[r2SCAN meta-GGA] ZrCo₂Si₃ (I4/mmm): formation energy = -0.63 eV per atom
[HSE06 hybrid DFT] MgSc₂Se₂S₂ (C2): volume = 28.0 Å³ per atom
[HSE06 hybrid DFT] BiMoN₃ (Ama2), +1% uniaxial strain along [100]: longest distance from N to its first shell of neighbours = 2.080 Å, mean transverse strain = -0.435 %
[r2SCAN meta-GGA] Fe₄Pt₄Ni (I4/mmm), at 16 GPa: magnetic moment = 1.57 μB per atom
[HSE06 hybrid DFT] SnGeO₃ (Cmcm): computed band gap = 1.12 eV
[AM05] Ti2P (Pnma) (remark: doubtful: it includes the strain energy of another functional's geometry): formation energy = -1.19 eV per atom
[HSE03] W3Ru2Ni (P4/mmm): bulk modulus = 309 GPa
[HSE06 hybrid DFT] Sc₂SbS (R3̄m): density of states within about 0.2 eV of the Fermi level = 0.375 states/eV per atom, mean Fermi velocity = 5.806 10⁵ m/s, shear modulus (Hill average) = 54.63 GPa, Young's modulus (Hill average) = 135.1 GPa, elastic constant C11 = 146.6 GPa, elastic constant C12 = 39.21 GPa